TlMo6S8 (R-3): calculated and measured properties

Band gap. Calculations give 0.00 eV with SCAN, 0.00 eV with vdW-DF-cx, 0.00 eV with r2SCAN, 0.00 eV with PBE, 0.00 eV with PBEsol and 0.00 eV with GFN1-xTB (tight binding). In the lab it is 0 eV (Mo6PbS8 type, a metal, no gap).